DFT results

r²SCAN gives ordered AgTe0.5S0.5 [Cmc21] an incompressibility of 42 GPa. HSE predicts that BaSrAuP [F-43m] has an incompressibility of 43 GPa. MACE-MPA-0 (machine-learned potential) predicts that ScTaN2O [Pmc21] has an incompressibility of 149 GPa. MACE-MPA-0 (machine-learned potential) predicts that Cd2AlPO2 [Cmc21] has an incompressibility of 93 GPa. GGA-PBEsol predicts that AgSnBi [F-43m] has an incompressibility of 65 GPa. PET-OMAD-S (machine-learned potential) predicts that Y2RuP [Amm2] has an incompressibility of 95 GPa. GGA-PBEsol gives TaNb3TiN5 [P3m1] an incompressibility of 328 GPa. vdW-DF-C09 gives LiSnAs [P3m1] an incompressibility of 25 GPa. PET-OMat-S (machine-learned potential) predicts that Ca2ZnSn [P4/mmm] has an incompressibility of 34 GPa. GGA-PBEsol predicts that SrCa2Te3 [P-3m1] has an incompressibility of 39 GPa. PET-MAD-S 1.6 (machine-learned potential) gives Ga2Al2PN3 [P3m1] an incompressibility of 152 GPa. GGA-PBEsol gives Ti3InN [Pm-3m] an incompressibility of 167 GPa.